First-principles data

At the PBEsol level, ScInN₂ (space group P3m1) (remark: doubtful) shows a hole mass (harmonic mean over directions) of 0.580 m_e.
At the r²SCAN level, BaSrPb (space group F4̄3m) shows a hole mass (harmonic mean over directions) of 0.565 m_e, a shear modulus (Hill average) of 12.45 GPa, a Young's modulus (Hill average) of 31.56 GPa, an elastic constant C11 of 46.62 GPa and an elastic constant C12 of 10.59 GPa.
According to rVV10, Al₇As₂Sb₅ (space group R3m) has a hole mass (harmonic mean over directions) of 0.193 m_e.
At the PBEsol level, Cu₂InAlS₄ (space group I4̄2m) shows a hole mass (harmonic mean over directions) of 0.355 m_e, a shear modulus (Hill average) of 30.69 GPa, a Young's modulus (Hill average) of 82.08 GPa, an elastic constant C11 of 109.5 GPa and an elastic constant C12 of 74.93 GPa.
At the TASK level, ZnMoN₂ (space group P6₃/mmc) shows a hole mass (harmonic mean over directions) of 0.749 m_e.
According to r²SCAN, Ca₆Te₂Se₃ (space group C2/m) (remark: doubtful) has a hole mass (harmonic mean over directions) of 1.605 m_e.
At the TASK level, Ba2SrMoO6 (space group Fm-3m) (remark: doubtful) shows a hole mass (harmonic mean over directions) of 2.011 m_e.
According to HSE12s, NaLi3Cu4S4 (space group C2/m) has a hole mass (harmonic mean over directions) of 0.482 m_e.
According to LDA, Ca2BN2H (space group R-3m) (remark: doubtful) has a hole mass (harmonic mean over directions) of 6.293 m_e.
At the MVS level, LiSbTe₂ (space group R3̄m) shows a hole mass (harmonic mean over directions) of 0.645 m_e.
According to r²SCAN, BaSiTe3 (space group C2/m) has a hole mass (harmonic mean over directions) of 0.508 m_e.
At the WC level, LaY₃Se₈ (space group Cm) shows a hole mass (harmonic mean over directions) of 0.935 m_e.
According to GLLB-SC, GaPSe₄ (space group P4̄2c) has a hole mass (harmonic mean over directions) of 1.106 m_e.
According to PBEsol, ZrNb3O6 (space group R-3) has a hole mass (harmonic mean over directions) of 2.453 m_e, a shear modulus (Hill average) of 62.83 GPa, a Young's modulus (Hill average) of 164.4 GPa, an elastic constant C11 of 223.8 GPa, an elastic constant C12 of 107.4 GPa and an elastic constant C13 of 100.8 GPa.
According to HSE06, Sr4CdSnP2As2 (space group Pm) (remark: doubtful) has a hole mass (harmonic mean over directions) of 0.870 m_e.
According to PBEsol, K₄AuI₂Cl (space group P2/m) (remark: doubtful) has a hole mass (harmonic mean over directions) of 1.204 m_e.
At the r²SCAN level, KH₂I (space group Pmmn) shows a hole mass (harmonic mean over directions) of 1.433 m_e.
According to PBEsol+D3(BJ), Al₃B₄N₇ (space group R3m) has a hole mass (harmonic mean over directions) of 0.904 m_e.
According to PBEsol, MgZn5Se6 (space group Cm) has a hole mass (harmonic mean over directions) of 0.288 m_e, a shear modulus (Hill average) of 24.83 GPa, a Young's modulus (Hill average) of 65.62 GPa, a highest zone-centre vibration of the computed cell of 307.4 cm⁻¹, an energy of mixing from MgSe and ZnSe in the R3m structure of 8.912 meV/atom and a Poisson's ratio (Hill average) of 0.322.
According to TPSS, BaCaBiBr (space group R3̄m) has a hole mass (harmonic mean over directions) of 1.420 m_e.
According to PBEsol, Cs₂O₈IBr (space group I4̄m2) (remark: doubtful) has a hole mass (harmonic mean over directions) of 4.916 m_e.
At the rVV10 level, TlInCl₄Br₂ (space group P1) (remark: doubtful) shows a hole mass (harmonic mean over directions) of 2.461 m_e.
At the PBEsol level, Sn₄ZnPbS₂Te₄ (space group Cm) shows a hole mass (harmonic mean over directions) of 0.331 m_e, a shear modulus (Hill average) of 13.26 GPa, a Young's modulus (Hill average) of 34.04 GPa, a Poisson's ratio (Hill average) of 0.284 and a longitudinal speed of sound in a polycrystal of 2.645 km/s.
According to mBJ, Li₂ScAlO₄ (space group I4̄2m) (remark: doubtful) has a hole mass (harmonic mean over directions) of 3.323 m_e.